DFT results

Formula	Space group	Method	E_f [eV atom⁻¹]	observed
Cu2MnIn	Fm-3m	DFT-PBE	0.09	-
Ba2ZrS4	I4/mmm	revPBE+D3	-2.02	-
hexagonal B1 Pt2	P63/mmc	DFT-PBEsol	-0.20	-
cotunnite-type SnCl2	Pnma	rev-vdW-DF2	-1.20	formation enthalpy -325.1 kJ/mol (298 K)
senarmontite (Sb2O3)	-	PET-OMATPES (a learned potential that was trained on r2SCAN), at its own relaxed structure and not DFT's	-1.42	formation enthalpy -721 kJ/mol (β, cubic)
monoclinic Bi3 Fe1 Mo2 O12	C2/c	r2SCAN+D4	-1.83	-
sulvanite Cu3VS4	P-43m	r2SCAN+D4	-0.70	-
SiI4	Pa-3	hybrid DFT (HSE06)	-0.46	formation enthalpy -189.5 kJ/mol (298 K)
orthorhombic Ba3 Ge1 S5	Pnma	LAK	-1.87	-
orthorhombic Al1 H1 O2	Pmn21	hybrid DFT (HSE06)	-2.36	Al1 H1 O2 (boehmite, Cmcm): formation enthalpy -1000 kJ/mol (298 K)
cubic B1 Li2 Pt3	P4332	hybrid DFT (HSE06)	-0.64	-
D022 TaAl3	-	MS2	-0.32	formation enthalpy -95.3 kJ/mol, or -0.247 eV/atom (298 K, Knudsen effusion mass spectrometry)